Simulation summary

MoH2(EtCp)2 adsorbed on Mo(110) precovered with 9.1 H per nm², 1.75 nm² cell by rev-vdW-DF2 (remark: an adsorbate's ring lies on the surface, and has nearly left its metal) -> shortest adsorbate-surface Mo-Mo bond length 2.71 Å, nearest-neighbour C_ads–Mo_surf distance 2.16 Å, nearest-neighbour H_ads–Mo_surf distance 1.91 Å, length of the longest C-C bond within the adsorbed species 1.54 Å, d_max(Mo-C) within the adsorbate 2.39 Å, d_max(Mo-H) within the adsorbate 2.06 Å